First-principles data

HSE06+D3(BJ) gives NbSn2Te6 (C2/m) a density of states within about 0.2 eV of the Fermi level of 0.248 states/eV per atom.
optPBE-vdW gives cubic MoCr₄In (F4̄3m, no. 216) a density of states within about 0.2 eV of the Fermi level of 0.726 states/eV per atom.
TM gives monoclinic Sn₄GeSiC₂ (Pm, no. 6) (at 4 GPa) a density of states within about 0.2 eV of the Fermi level of 0.230 states/eV per atom.
GAM gives orthorhombic PdFe₂B (Cmcm, no. 63) a density of states within about 0.2 eV of the Fermi level of 0.682 states/eV per atom, a spin polarisation near the Fermi level of -51.07 % and a largest spin moment on one atom of 2.601 μB.